Simulation summary

Compound, Space group, Method, Result
InAl2CrS6, "C2/c, No. 15", r2SCAN meta-GGA, "electrons per atom (filled shells, In 5s) 0.9; band centre from the valence band top (filled shells, In 5s) -6.38 eV; electrons per atom (filled shells, In 5p) 1.5; electrons per atom (filled shells, Al 3p) 1.6; electrons per atom (filled shells, Cr 3d) 4.6; band centre from the valence band top (filled shells, Cr 3d) -2.19 eV"
K2CuVCl6, "C2, No. 5", r2SCAN+U+rVV10, mean Bader basin volume (K) 20.9 Å³; mean Bader basin volume (Cu) 12.9 Å³; mean Bader basin volume (V) 9.5 Å³; mean Bader basin volume (Cl) 28.1 Å³